Crystal & Space group & Case & Method & Remark & Result \\
\hline
Mg4Rh7P6 & Im-3m & r2SCAN-optimized geometry & r²SCAN + SOC + Boltzmann transport with a constant mean free path & not checked against measurements & three-axis-averaged transverse orbital Δρ/ρ(0) at Bℓ = 100 T nm (ℓ the mean free path) 0.98 %; three-axis-averaged transverse orbital Δρ/ρ(0) at Bℓ = 1000 T nm (ℓ the mean free path) 24 %; orbital LMR at B × MFP = 100 T nm (mean of three axes) 0.46 %; orbital LMR at B × MFP = 1000 T nm (mean of three axes) 11 % \\
beta-gallium oxide & - & Ga_i–C_O center, charge +1, on the Ga site with 4 O at 1.84 to 1.87 Å and the O site with 3 Ga at 1.84 to 1.94 Å, atom: C with 4 Ga at 1.82 to 1.94 Å, part of the defect & HSE06 ΔSCF on r²SCAN geometries & such values missed their lab check & C 1s BE shift referenced to the C_i defect with charge +4 -10.63 eV \\
monoclinic zirconia & P2_1/c & V_O–Ga_Zr center, charge -1, on the O site with 3 Zr at 2.05 to 2.16 Å, atom: Zr with 6 O at 2.00 to 2.26 Å, 2.2 Å from the defect & r²SCAN ΔSCF & such values missed their lab check, which had only other elements & Zr 3d binding energy shift with respect to the pristine bulk -0.45 eV; initial-state component of the zirconium 3d XPS chemical shift, referenced to the defect-free host -0.24 eV; ΔEB(Zr 3d) due to final-state effects (vs. the pristine host) -0.21 eV \\
SiF(a) + H(a) → HF(a) + Si(a) on W(110) & - & - & rev-vdW-DF2 & not checked against measurements & reaction energy for separately adsorbed reactants and products 1.92 eV \\
tetragonal (P42/nmc) ZrO2 doped with Si on 3.12% of the cation sites, plus uncompensated vacancies on 1.56% of the O sites & - & relaxed lattice parameters and positions (zero stress), one Zr31SiO63 SQS, no configurational averaging & DFT (LDA) & not checked against measurements & mean optical dielectric constant 5.81 \\
C96H54 model of a-C:H at 36 at% H & - & reaction C=C + H2O → C(OH)-CH of one molecule with one C=C bond, at one 1.33 Å bond picked as typical, with the attacked C bonded to 3 C, and the double bond's other C to 3 C at angles of 108° and 125° to the bond & transition-state theory on r²SCAN+rVV10 & not checked against measurements; the glass is a bond-switching model; the highest of 2 saddles; no tunnelling or back reaction & log₁₀ A (pre-exponential factor A in s⁻¹, with zero-point correction, 25 °C) 12.6; base-10 logarithm of the unimolecular rate constant in s⁻¹ for reaction of the pre-reactive complex at 400 °C -8.2; lg r at 400 °C (reaction frequency r per bond in s⁻¹, gas uptake equilibrated at 1 bar) -14.5; log₁₀ A (pre-exponential factor A in s⁻¹, with zero-point correction, 400 °C) 12.2; base-10 logarithm of the unimolecular rate constant in s⁻¹ for reaction of the pre-reactive complex at 900 °C 0.4; lg r at 900 °C (reaction frequency r per bond in s⁻¹, gas uptake equilibrated at 1 bar) -6.0 \\
rutile germanium dioxide & P4_2/mnm & As_i center & hybrid DFT (HSE06) & a lower state may be missing; the host's gap may be too narrow; this method missed its lab check & transition level ε(+3/+1) measured from the VBM 3.08 eV; transition level ε(+3/+1) measured down from the CBM 0.72 eV \\
Se adatom at the S surface of suspended single-layer Janus 2H-MoSSe & - & - & dielectric-dependent range-separated hybrid r²SCAN & such values missed their lab check & transition level ε(+1/0) measured from the VBM 0.14 eV; donor ionization energy (+1/0) 2.46 eV; charge-state transition energy E(+1/0) on the absolute vacuum scale -6.20 eV \\